At the r2SCAN+rVV10 level, a surface O atom (bonded to 2 Ta, and to Ta of the adsorbate; 2.0 Å below the adsorbate-free surface's top heavy atom) beside the adsorbed product of the step O-H* + O-TaCl4* → (O)2TaCl3* + HCl (earlier: TaCl5 binds at O-H and loses Cl as HCl) on amorphous Ta2O5 with 4.7 OH groups/nm² (0.79 nm⁻² coverage) (remark: one small patch, and a learned potential made the glass; the surface is metastable, as it has a lower form; the product may have lower forms) shows a shortest O-Ta bond distance of 1.97 angstrom, a d_max(O–Ta) of 2.05 angstrom and an O–Ta(ads) bond length of 2.15 angstrom.